Simulation summary

LaTe on SiGe(001) | r2SCAN with HSE06 band edges (remark: this method failed its lab check) | ΦBn 0.60 eV | ΦBp 0.44 eV
Pm-3m SrHg(100) on I-42d CuAlTe2(001) | r2SCAN+rVV10 with HSE06 band edges (remark: this method failed a lab check: a barrier's change between two metals on one substrate) | ΦBn 1.39 eV | ΦBp 0.72 eV
ScSi(001)/Gd2O3(110) interface | r2SCAN+rVV10 with HSE06 band edges (remark: this method failed a lab check: a barrier's change between two metals on one substrate; 4f levels left out) | ΦBn 1.08 eV | ΦBp 4.31 eV
ZrB12(111)/RuP2(010) interface | r2SCAN+rVV10 with HSE06 band edges (remark: this method failed a lab check: a barrier's change between two metals on one substrate) | ΦBn -0.01 eV | ΦBp 1.06 eV
CoSi2 in contact with H-terminated diamond(110) | r2SCAN with HSE06 band edges (remark: this method failed its lab check) | ΦBn 4.78 eV | ΦBp 0.51 eV
VN in contact with 3C-SiC(001) | r2SCAN with HSE06 band edges (remark: this method failed its lab check) | ΦBn 0.48 eV | ΦBp 1.74 eV
WIr3 in contact with 6H-SiC(000-1) | r2SCAN with HSE06 band edges (remark: this method failed its lab check) | ΦBn 1.68 eV | ΦBp 1.23 eV
S substituting for As at the Ag(110)/GaAs(110) interface, 2.2×10¹⁴ cm⁻² | r2SCAN meta-GGA (remark: a lone dopant may differ; an idealized interface; this method failed its lab check on Si and Ge) | electron Schottky barrier height 0.56 eV | hole Schottky barrier height 0.40 eV